compound, symmetry, system, theory, remark, result
tetragonal Ca2CdAg, No. 123, -, DFT (PBEsol), -, average volume per atom 25.5 Å³ per atom
AcZnAsO, P4/nmm, "(100) surface, 4.1 Å film", HSEsol, -, calculated direct band gap 1.659 eV
tetragonal Mg4IrZn, No. 140, "Pt_Ir defect, sublattice concentration 1/8", hybrid DFT (HSE06), -, average DOS within approximately ±0.4 eV of the Fermi level 0.350 states/eV per atom
monoclinic AuZn5(001) surface, No. 11, 11.3 Å thick, DFT (PBEsol), -, surface energy σ 1.01 J/m²
orthorhombic BaSrAl4S8, No. 21, -, rSCAN, doubtful: it includes the strain energy of another functional's geometry, alloy formation enthalpy from the Cccm parent compounds BaAl2S4 and SrAl2S4 2.043 meV per atom
CoCu7Pd, Imm2, -, DFT (PBEsol), -, magnetic moment 0.15 Bohr magnetons per atom
orthorhombic CaCuIn2(010) surface, No. 63, 10.6 Å thick, DFT (r2SCAN), -, calculated band gap 0.00 eV
tetragonal Ga2Al3N5, No. 139, -, hybrid DFT (HSE06), -, average volume per atom 8.7 Å³ per atom
hexagonal CaAl2Si2, No. 194, "As_Si defect, sublattice concentration 1/12", DFT (PBEsol), -, substitution energy E_sub -0.89 eV
tetragonal Pu2Ni2Sn(100) surface, No. 127, 7.0 Å thick, optPBE-vdW, not the ground state, magnetic moment 2.10 Bohr magnetons per atom
orthorhombic SrAu3Sn3(001) surface, No. 59, 9.5 Å thick, DFT (r2SCAN), -, surface energy σ 0.46 J/m²
monoclinic Rb2ZrCl2I4(001) surface, No. 12, 12.8 Å thick, DFT (PBEsol), -, ionisation energy 5.60 eV